Computed values

We ran r2SCAN+rVV10 on tetragonal Bi4Ba8H2O in #139 and found that its ⟨q_Bader⟩(Ba) is 1.29 e, its ⟨q_Bader⟩(Bi) is -1.84 e, its ⟨q_Bader⟩(O) is -1.48 e and its ⟨q_Bader⟩(H) is -0.74 e.